Computed values

formula & space group & system & theory & remark & equilibrium activation energy for diffusion by the Ni vacancy mechanism, relative to its most stable site (Ni-rich limit) [eV] & equilibrium activation energy for diffusion by the Ni vacancy mechanism, relative to its most stable site (Si-rich limit) [eV] \\
\hline
nickel disilicide (NiSi$_2$) & No. 225 & Y dissolved, rich limits set by the pure elements or spontaneous vacancies, ignoring other compounds & RPBE on r2SCAN geometries & the same calculation in r2SCAN missed its lab check; this route is in doubt & 6.59 & 4.24 \\
trinickel silicide (Ni$_3$Si) & No. 221 & V dissolved, rich limits set by the pure elements or spontaneous vacancies, ignoring other compounds & DFT (r2SCAN) & this method missed its lab check; this route is in doubt & 3.78 & 1.96 \\